[DFT-HSE06] W2Co3PtNi2 in #25: near-Fermi-level density of states (DOS, window half-width ≈ 0.2 eV) = 0.441 states/eV per atom
[DFT-PBEsol] YAuZn4 in F-43m: E_form = -0.26 eV/atom